Calculations on a Si dopant on a La site adjacent to the O self-interstitial in A-La2O3 (charge +2, spin 1/2, about Cs symmetry, nucleus: La with 7 O at 2.31 to 2.73 Å, 3.3 Å from the atom with the most spin, mean of 2 alike) with r2SCAN on HSE06 geometries (remark: the isotropic part lacks core polarization) yield an A_iso(¹³⁹La) of 0.85 MHz and an anisotropic ¹³⁹La hyperfine coupling constant b (A∥ = a + 2b) of 3.95 MHz.